Simulation summary

* α-quartz silica, O-site S complexed with O-site C (S$_\text{O}$–C$_\text{O}$), charge state 0: DFT (r2SCAN) (remark: such values missed their lab check) initial-state ΔBE(O 1s) vs. defect-free crystal (single atom at r = 3.5 Å from defect center) 0.31 eV, initial-state ΔBE(O 1s) vs. defect-free crystal (single atom at r = 3.6 Å from defect center) -0.10 eV, initial-state ΔBE(O 1s) vs. defect-free crystal (single atom at r = 3.9 Å from defect center) 0.23 eV, initial-state ΔBE(O 1s) vs. defect-free crystal (single atom at r = 4.0 Å from defect center) 0.36 eV, initial-state ΔBE(O 1s) vs. defect-free crystal (single atom at r = 4.1 Å from defect center) 0.43 eV, initial-state ΔBE(O 1s) vs. defect-free crystal (single atom at r = 4.6 Å from defect center) 0.45 eV
* monoclinic hafnium oxide in P2$_{1}$/c, Ta in an interstitial position (Ta$_\text{i}$), charge state +1: DFT (r2SCAN) (remark: such values missed their lab check) initial-state ΔE$_{B}$(O 1s), defective minus perfect crystal, for a single atom 2.1 Å from the defect centre (lower signed value of 2 site types there) 0.57 eV, initial-state ΔE$_{B}$(O 1s) w.r.t. perfect crystal (one atom at r = 2.1 Å from defect center, higher-valued of 2 site types at this r) 0.89 eV, initial-state O 1s core-level binding energy shift relative to pristine bulk for an atom 2.2 Å from the defect center (3rd highest value among 3 inequivalent site types at that distance) 0.35 eV, initial-state O 1s core-level binding energy shift relative to the pristine crystal for an atom 2.2 Å from the defect center (2nd highest value among 3 inequivalent site types at that distance) 0.69 eV, initial-state O 1s core-level binding-energy shift relative to the perfect crystal (single atom 2.2 Å from the defect center, highest value among 3 inequivalent sites at that distance) 0.80 eV, initial-state ΔBE(O 1s) vs. defect-free crystal (single atom at r = 2.3 Å from defect center) 0.69 eV
* monoclinic zirconia, Zr-site In (In$_\text{Zr}$), charge state -1: DFT (r2SCAN) (remark: such values missed their lab check) initial-state ΔBE(O 1s) vs. defect-free crystal (single atom at r = 3.6 Å from defect center) -0.17 eV
* monoclinic HfZrO$_{4}$ (HZO) in Pc, Hf-site Al complexed with Hf-site Al (Al$_\text{Hf}$–Al$_\text{Hf}$), polar orthorhombic phase, alternating Hf/Zr (001) layers, charge state -2: DFT (r2SCAN) (remark: such values missed their lab check) initial-state ΔBE(O 1s) vs. defect-free crystal (single atom at r = 1.0 Å from defect center) -0.70 eV, initial-state ΔBE(O 1s) vs. defect-free crystal (single atom at r = 1.7 Å from defect center) -1.22 eV, initial-state ΔE$_{B}$(O 1s), defective minus perfect crystal, for a single atom 2.4 Å from the defect centre (lower signed value of 2 site types there) -0.59 eV, initial-state ΔE$_{B}$(O 1s) w.r.t. perfect crystal (one atom at r = 2.4 Å from defect center, higher-valued of 2 site types at this r) -0.51 eV, initial-state ΔBE(O 1s) vs. defect-free crystal (single atom at r = 2.7 Å from defect center) -0.37 eV, initial-state ΔE$_{B}$(O 1s), defective minus perfect crystal, for a single atom 2.8 Å from the defect centre (lower signed value of 2 site types there) -0.45 eV